ordered Mg0.5Zn0.5O [R-3m] | vdW-DF-cx | energy difference ΔE with respect to the Fmm2 phase -92.97 meV atom⁻¹